At the r2SCAN level, a lanthanum dopant on a tin site in rutile SnO₂ in P4₂/mnm (q = -1) shows an on-site IFC of La (softest axis) of 9.4 eV/Å², an on-site IFC of La (intermediate axis) of 19.8 eV/Å² and a largest eigenvalue of the on-site force-constant matrix of La of 23.7 eV/Å².